## In_4 cluster on monolayer MoS2, lowest-energy isomer identified, without surface reaction
DFT-PBEsol results
remark: the same calculation in r2SCAN+rVV10 missed its lab check; a larger cell may hold a lower, longer shape
energy per atom to break the cluster up completely into isolated adatoms on the surface: 0.54 eV
energy required to detach a single atom from the cluster onto the bare surface as an isolated adatom: 1.21 eV
average energy per atom needed to remove all atoms of the cluster from the surface to vacuum as free atoms: 1.84 eV
ΔE of fission into supported clusters of size 2 and 2: 1.47 eV

## anatase (titanium(IV) oxide), vanadium incorporated on the titanium sublattice
DFT-HSE06 results
remark: this method missed its lab check on levels
ZPL position for hole capture by a center of charge 0: 2.09 eV
reorganization energy for hole capture by the q = 0 defect: 0.91 eV
average phonon energy ⟨ħω⟩ for hole trapping at a defect of charge 0: 88 meV
lower limit of the Huang-Rhys parameter for hole capture at q = 0: 10.4
classical energy barrier for hole capture by multiphonon emission at charge 0: 0.38 eV
free-to-bound emission peak (radiative hole capture, initial q = 0): 1.18 eV

## low-density amorphous InGaZnO4 (5.24 g/cm³), O atom (bonded to 1 In, 1 Ga and 1 Zn at 1.82 to 2.11 Å) (the higher in coupling of 2 such), non-defective cell, melt-quench realization 1
LAK on r2SCAN geometries results
remark: such values missed their lab check; a learned potential made the glass
electric quadrupole coupling constant C_Q of the O-17 nucleus: 4.31 MHz

## cadmium(II) telluride (CdTe) (No. 216), (110) cleavage, separated between two adjacent mixed Cd–Te layers, originally 2.32 Å apart
DFT-r2SCAN results
normal traction Tn at rigid opening δ = 0.15 Å: 3.46 GPa
normal traction Tn at rigid opening δ = 0.3 Å: 5.48 GPa
normal traction Tn at rigid opening δ = 0.45 Å: 6.45 GPa
normal traction Tn at rigid opening δ = 0.6 Å: 6.71 GPa
normal traction Tn at rigid opening δ = 0.8 Å: 6.37 GPa
normal traction Tn at rigid opening δ = 1.05 Å: 5.40 GPa